Simulation summary

## Co(0001) (bare) versus SiOCH, represented by methylated amorphous SiO2 with 2.8 Si–CH3 and 1.4 OH per nm², initial uptake of bis(ethylcyclopentadienyl)ruthenium after the inhibitor acetylacetone (enol) (100 Pa; a layer with a one-molecule gap in each cell wherever it stays), precursor at 10 Pa
transition-state theory on r2SCAN+rVV10 (no better than guessing on published processes) results
remark: this method missed its lab check on sticking probabilities; first steps on ideal surfaces, not a film's selectivity; one patch of a glass that a learned potential made; the slab may have a lower form; this approach missed its lab check on selectivity; uptake on Co(0001) may be too high; uptake on SiOCH may be too high
log10 of the uptake rate on Co(0001) over that on SiOCH (250 °C): 16.1
log10 of the uptake rate on Co(0001) over that on SiOCH (350 °C): 12.7